{"formula": "non-crystalline SiO2 with 4.1 surface OH groups per square nanometer", "case": "reaction [C2H3O2]* + WCl5 → Cl* + [C2H3O2]WCl4 at a full inhibitor layer of acetic acid (bound by AcOH + OH* → C2H3O2* + H2O; 3.4 per nm²), 1.45 nm² periodic slab model", "xc": "r2SCAN+rVV10", "remark": "not checked against measurements; an unconfirmed saddle; one patch of a glass that a learned potential made; the slab has a lower form", "transition-state energy (relative to the separated reactants) [eV]": 0.46, "activation barrier (from the adsorbed state) [eV]": 1.76}
{"formula": "non-crystalline Al2O3 with 7.2 surface OH groups per square nanometer", "case": "reaction O-H* + WCl5 → O-WCl4* + HCl at a full inhibitor layer of acetylacetone (enol) (bound by Hacac + OH* → C5H7O2* + H2O; 3.6 per nm²), less one molecule per cell,, 1.11 nm² periodic slab model", "xc": "optB88-vdW//r2SCAN+rVV10", "remark": "not checked against measurements; one patch of a glass that a learned potential made; the slab has a lower form; the top may be a constrained point on the way into the layer", "transition-state energy (relative to the separated reactants) [eV]": -0.72, "shift of the transition-state energy by the inhibitor (inhibited less uninhibited surface, each at its best site) [eV]": 0.68}
{"formula": "methylated silica glass (SiCOH) with three Si atoms per methyl group (simulation cell Si30C10O55H30)", "case": "reaction Si-O + H2 → Si-H + H-O of one molecule with one Si-O bond, local geometry of one site selected for a low transition state: Si–O 1.62 Å, Si–O–Si 122°, 4 O nearest neighbours at the attacked Si, 2 Si at the leaving O", "xc": "r2SCAN on r2SCAN+rVV10 geometries", "remark": "barely checked against measurements; the glass is a bond-switching model; probably about 0.2 eV too low, to judge by coupled cluster on molecules", "transition-state energy (relative to the free gas and the empty glass) [eV]": 2.20, "activation barrier (from the molecule's lowest state beside the bond) [eV]": 2.22}
{"formula": "bare TiN(100)", "case": "reaction Mo(PhEt)2 → C16H19Mo* + H* (by C-H scission, on the surface's metal atoms; Mo(PhEt)2 = bis(ethylbenzene)molybdenum) at a full inhibitor layer of aniline (bound by aniline → C6H6N* + ½ H2; 4.5 per nm²), less one molecule per cell,, 1.78 nm² cell", "xc": "rev-vdW-DF2//r2SCAN+rVV10", "remark": "not checked against measurements; a structure isn't fully relaxed; other bonds change too", "transition-state energy (relative to the separated reactants) [eV]": 1.02, "shift of the transition-state energy by the inhibitor (inhibited less uninhibited surface, each at its best site) [eV]": 0.83, "reaction energy (from the separated reactants to the adsorbed products) [eV]": 0.91}
{"formula": "bare Pt(111)", "case": "reaction HfCl4 → HfCl3* + Cl* at a full inhibitor layer of ethanol (bound by EtOH → C2H5O* + ½ H2; 4.2 per nm²), less one molecule per cell,, 1.67 nm² cell", "xc": "r2SCAN+rVV10", "remark": "not checked against measurements; a lower path may exist; from a constrained structure, not a true saddle; the inhibitors move aside, over an unknown barrier", "transition-state energy (relative to the separated reactants) [eV]": -1.31, "activation barrier (from the adsorbed state) [eV]": 0.55, "shift of the transition-state energy by the inhibitor (inhibited less uninhibited surface, each at its best site) [eV]": 0.37}
{"formula": "bare W(110)", "case": "reaction HfCp(NMe2)3 → C11H22HfN3* + H* (by C-H scission; HfCp(NMe2)3 = (cyclopentadienyl)tris(dimethylamido)hafnium) at a full inhibitor layer of butylamine (bound by BuNH2 → C4H10N* + ½ H2; 6.1 per nm²), 1.48 nm² cell", "xc": "rev-vdW-DF2//r2SCAN+rVV10", "remark": "not checked against measurements; from a constrained structure, not a true saddle; the inhibitors move aside, over an unknown barrier", "transition-state energy (relative to the separated reactants) [eV]": 7.79, "activation barrier (from the adsorbed state) [eV]": 8.31, "shift of the transition-state energy by the inhibitor (inhibited less uninhibited surface, each at its best site) [eV]": 10.45}
{"formula": "clean Ru(0001) surface", "case": "reaction [C6H17N2Si]* + Ru(EtCp)2 → EtCp* + [C6H17N2Si]Ru(EtCp)* (Ru(EtCp)2 = bis(ethylcyclopentadienyl)ruthenium) at a full inhibitor layer of bis(dimethylamino)dimethylsilane (bound by SiMe2(NMe2)2 → SiC6H17N2* + ½ H2; 1.9 per nm²), 1.57 nm² periodic slab model", "xc": "optB88-vdW//r2SCAN+rVV10", "remark": "not checked against measurements; a structure isn't fully relaxed; from a constrained structure, not a true saddle", "transition-state energy (relative to the separated reactants) [eV]": 3.88, "activation barrier (from the adsorbed state) [eV]": 4.79}
{"formula": "non-crystalline HfO2 with 6.7 surface OH groups per square nanometer", "case": "reaction Hf(NEtMe)4 → HfC12H32N4(H)* (in which the surface's O-H bond parts, with what it took from the surface in brackets; Hf(NEtMe)4 = tetrakis(ethylmethylamido)hafnium) at a full inhibitor layer of acetylacetone (enol) (bound by Hacac + OH* → C5H7O2* + H2O; 3.3 per nm²), less one molecule per cell,, 1.19 nm² periodic slab model", "xc": "rev-vdW-DF2//r2SCAN+rVV10", "remark": "not checked against measurements; one patch of a glass that a learned potential made", "transition-state energy (relative to the separated reactants) [eV]": 0.33, "shift of the transition-state energy by the inhibitor (inhibited less uninhibited surface, each at its best site) [eV]": 1.56}